Computed values

- H₃O⁺-mediated Si–C bond hydrolysis in Si(CH₃)₂(OH)–CH₃ (low-k SiCOH cluster model) in aqueous solution, 3 extra explicit H2O, [etchant] = 1 M, dissociative mechanism: ωB97M-V/SMD//B3LYP-D4 (remark: this method missed its lab check; probably too high, as the hydronium must stay beside the bond) ΔG(separated reactants → reactant complex) at 25 °C 29.7 kJ/mol, Gibbs energy of the first transition state relative to the separated reactants (Si-C breaks and 2 H transfers, 25 °C) 159.4 kJ/mol, Gibbs energy of the first intermediate relative to the separated reactants (with the bond broken and nothing in its place, 25 °C) 113.4 kJ/mol, Gibbs energy of the second reaction intermediate referenced to the infinitely separated reactants (after bond scission, with no group in its place, 25 °C) 115.3 kJ/mol, product-complex free energy at 25 °C, referenced to the free reactants -64.9 kJ/mol
- the aqueous oxidation of the Si-H bond of SiH2F-H by peracetic acid, 3 further explicit waters, etchant at 1 mol/L, multistep oxidation: LC-ωPBE-D3(BJ)/SMD//B3LYP-D4 (remark: this method missed its lab check) ΔG(separated reactants → reactant complex) at 25 °C 21.3 kJ/mol, G(TS1) − G(separated reactants) for Si–O bond formation with H transfer at 25 °C 36.2 kJ/mol, ΔG(INT) vs. separated reactants (adduct, 25 °C) 34.8 kJ/mol, second transition-state free energy at 25 °C for oxygen–hydrogen bond formation with hydrogen transfer and cleavage of the Si–H and O–O bonds, referenced to infinitely separated reactants 102.5 kJ/mol, product-complex free energy at 25 °C, referenced to the free reactants -428.0 kJ/mol
- the aqueous cleavage of the Si-Si bond of SiH3-SiH3 (a cluster model of silicon) by F⁻, 3 further explicit waters, etchant at 1 mol/L, associative path: ωB97M-V/C-PCM//B3LYP-D4 (remark: this method missed its lab check) ΔG(separated reactants → reactant complex) at 25 °C 34.7 kJ/mol, ΔG‡(TS1) vs. separated reactants (Si–F formation, 25 °C) 53.9 kJ/mol, Gibbs free energy of the first intermediate (adduct) relative to the separated reactants at 25 °C 52.0 kJ/mol, Gibbs free energy of the second intermediate (bond cleaved, new group on the central atom) relative to the separated reactants at 25 °C 81.3 kJ/mol, Gibbs free energy of intermediate 3 (bond cleaved, new group on the central atom) relative to the separated reactants at 25 °C 66.8 kJ/mol, relative Gibbs energy of TS4 (hydrogen transfer, 25 °C, separated reactants taken as zero) 76.6 kJ/mol
- Si-Si bond cleavage in SiH(SiH₃)₂-SiH₃ (a cluster model of silicon) by H₂F₃⁻ in aqueous solution, 3 additional explicit water molecules, 1 M etchant, associative mechanism: LC-ωPBE-D3(BJ)/SMD//B3LYP-D4 (remark: this method missed its lab check) ΔG(separated reactants → reactant complex) at 25 °C 31.7 kJ/mol, ΔG‡(TS1) relative to separated reactants (Si–F formation + 3 H transfers, 25 °C) 84.8 kJ/mol, ΔG(INT) vs. separated reactants (adduct, 25 °C) 79.4 kJ/mol, ΔG(TS2) vs. separated reactants (Si–Si cleavage, 2 H transfers, 25 °C) 128.8 kJ/mol, product-complex free energy at 25 °C, referenced to the free reactants -26.6 kJ/mol
- Si–O bond cleavage in Si(OH)₃-OSi(OH)₃ (a cluster model of SiO₂) by F⁻ in aqueous solution, 2 additional explicit water molecules, 1 M etchant, associative mechanism: ωB97M-V/C-PCM//B3LYP-D4 (remark: this method missed its lab check) ΔG(separated reactants → reactant complex) at 25 °C -26.8 kJ/mol, ΔG‡(TS1) vs. separated reactants (Si–F formation, 25 °C) 13.5 kJ/mol, ΔG(INT) vs. separated reactants (adduct, 25 °C) -15.8 kJ/mol, G_rel(TS2) at 25 °C (Si–O bond rupture, isolated reactants = 0) 29.3 kJ/mol, product-complex free energy at 25 °C, referenced to the free reactants 6.7 kJ/mol
- the aqueous cleavage of the Sn-N bond of Sn(OH)3-NHSn(OH)3 (a cluster model of the oxidised surface of a nitride of Sn) by HCl, 3 further explicit waters, etchant at 1 mol/L, its parts already together, a path on which the metal first binds the new group: r²SCAN-D4/SMD//B3LYP-D4 (remark: this method missed its lab check; includes the metal's uptake of water; the metal may hold too few waters; forms with a further bridge, which can be much lower, were left out) ΔG(separated reactants → reactant complex) at 25 °C -120.1 kJ/mol, ΔG‡(TS1) vs. separated reactants (Sn–Cl formation, 25 °C) -101.2 kJ/mol, G_rel of the intermediate after coordination of a new non-water ligand to the metal and before bond cleavage (25 °C, reference: separated reactants) -140.5 kJ/mol, G_rel(TS2) at 25 °C (Sn–N bond rupture, isolated reactants = 0) -85.6 kJ/mol, product-complex free energy at 25 °C, referenced to the free reactants -137.0 kJ/mol
- the aqueous cleavage of the Si-O bond of Si(OH)3-OSi(OH)3 (a cluster model of SiO2) by NH3, 3 further explicit waters, etchant at 1 mol/L, associative path: ωB97M-V/SMD//B3LYP-D4 (remark: this method missed its lab check) ΔG(separated reactants → reactant complex) at 25 °C 12.2 kJ/mol, ΔG‡(TS1) vs. separated reactants (Si–N formation, 25 °C) 43.2 kJ/mol, ΔG(INT) vs. separated reactants (adduct, 25 °C) 29.1 kJ/mol, G_rel(TS2) at 25 °C (Si–O bond rupture, isolated reactants = 0) 100.2 kJ/mol, product-complex free energy at 25 °C, referenced to the free reactants 44.9 kJ/mol
- NH₃-assisted Si-O hydrolysis step in aqueous etching of SiO₂ (modeled by the Si(OH)F₂-OSiH₃ cluster), 3 additional explicit water molecules, 1 M etchant, associative mechanism: LC-ωPBE-D3(BJ)/SMD//B3LYP-D4 (remark: this method missed its lab check) ΔG(separated reactants → reactant complex) at 25 °C -7.4 kJ/mol, G(TS1) − G(separated reactants) for Si–O bond formation with H transfer at 25 °C 37.2 kJ/mol, ΔG(INT) vs. separated reactants (adduct, 25 °C) -21.0 kJ/mol, G_rel(TS2) at 25 °C (Si–O bond rupture, isolated reactants = 0) 43.6 kJ/mol, product-complex free energy at 25 °C, referenced to the free reactants 5.0 kJ/mol